Simulation summary

crystal & space group & system & theory & remark & result \\
\hline
Cl⁻ + SnCl$_{3}$·py channel in gas-phase DEA to the pyridine adduct SnCl$_{4}$·py & - & py: pyridine & PBE0-D3(BJ)//ωB97X-D3(BJ) & not checked against measurements & reaction threshold energy from thermochemistry at 0 K -0.23 eV \\
CH3CH2C adsorbed on Si-terminated C54-TiSi2(111) & - & - & rev-vdW-DF2 & this method missed its lab check & E$_{form}$ using CH$_{4}$ gas and H$_{2}$ gas as references 2.36 eV \\
orthorhombic Y$_{5}$Pd$_{2}$In$_{4}$ intermetallic & No. 55 & r²SCAN geometry, c < a < b setting & PBEsol & - & ballistic-limit conductance per cross-sectional area, current crossing the (001) plane 0.398 ×10¹⁵ S/m²; ballistic-limit conductance per cross-sectional area, current crossing the (100) plane 0.264 ×10¹⁵ S/m²; ballistic-limit conductance per cross-sectional area, current crossing the (010) plane 0.213 ×10¹⁵ S/m²; ballistic-limit conductance per cross-sectional area, current crossing the (110) plane 0.258 ×10¹⁵ S/m²; ballistic-limit conductance per cross-sectional area, current crossing the (101) plane 0.395 ×10¹⁵ S/m²; ballistic-limit conductance per cross-sectional area, current crossing the (011) plane 0.397 ×10¹⁵ S/m² \\
gaseous NiHCl & - & name: chlorohydridonickel & B2GP-PLYP-D3(BJ)//ωB97X-D3(BJ) & the singlet is spin-contaminated, so the true gap may differ much & singlet–triplet electronic energy gap (E$_{S}$ − E$_{T}$) 0.71 eV \\